Calculated properties

extra H atom at an interstitial site near the amorphous SiO$_{2}$/amorphous InGaZnO$_{4}$ interface, 1.9 Å from interface 2 in a-InGaZnO$_{4}$, bonded to 1 O for q = +1 and to 1 O for q = -1 by TASK (remark: one site in one model; shallow levels aren't counted; the H stays a proton, with its electrons on the stack's own atoms) → energetically favored charge state with the Fermi level at the top of the valence band of amorphous InGaZnO$_{4}$ 1 e, stable charge state with the Fermi level at the conduction band minimum of a-InGaZnO$_{4}$ -1 e
zinc-blende cadmium telluride, H interstitial, most stable geometry for each charge state by DD-r2SCAN (remark: not checked against measurements) → Ω$_{rel}$ for q = -1 with E$_{F}$ at the valence-band maximum -0.4 Å³, relaxation volume ΔV$_{rel}$ of the -1 charge state, Fermi energy at the conduction band edge -13.7 Å³, (dE_f/dε_∥)_min over orientations, (001) biaxial strain, tension positive, q = -1, E$_{F}$ = E$_{VBM}$ -2 meV/%, max. slope of formation energy vs. (001) biaxial tensile strain across orientational variants of the defect, q = -1, E$_{F}$ = VBM 6 meV/%, strain derivative of the defect formation energy for uniaxial stress along [110] (tensile strain positive), charge state -1, E$_{F}$ at the VBM, minimum over defect orientations -11 meV/%, formation energy change per unit tensile strain under [110] uniaxial stress, highest value over orientations, q = -1, E$_{F}$ at the valence band maximum 17 meV/%
transition state for the insertion reaction PtCl2(CO)2 + SiF2 → Pt(SiClF2)Cl(CO)2 in the gas phase, singlet PES by ωB97X-D3(BJ) → magnitude of the imaginary vibrational frequency 182 cm⁻¹, sum of Hirshfeld charges on the atoms of the first reactant 0.11 e
chlorine substituting for oxygen in amorphous Ga$_{2}$O$_{3}$, mean over 3 sites with 2 Ga around the defect's anion, Fermi level at the conduction band minimum, against ½Cl2 and ½O2 by HSE (remark: a learned potential made the glass; not checked against measurements) → ΔE$_{f}$ (charge -1) 3.53 eV